[DD-PBE0 on HSE06 geometries] monoclinic ZnGaInO₄ (space group P2/m), substitutional Hf impurity at the In site next to a Zn monovacancy, Ga/Zn row ordering, q = 0, S = 1/2, In site (6 × O, mean distance 2.19 Å), ~C1 symmetry (remark: this charge is never the stable one): total spin population on the Ga atoms = -0.01 electrons, total spin population on the Hf atoms = 0.00 electrons, total spin population on the In atoms = 0.00 electrons, total spin population on the O atoms = 1.01 electrons, total spin population on the Zn atoms = 0.01 electrons